crystal; space group; system; functional; remark; surface energy [J/m²]
Rb2CdZn2GeTe6; P212121, #19; (011)-oriented surface; DFT-r2SCAN; perhaps lowered by a distortion; 0.20
PbSn2O6; Pbcn, #60; (100)-oriented surface; DFT-r2SCAN; -; 1.45
Cs2Te2S; Pnma, #62; (101)-oriented surface; r²SCAN+rVV10; -; 0.25
copper aluminum disulfide; Pna21, #33; (210)-oriented surface; DFT-r2SCAN; -; 0.65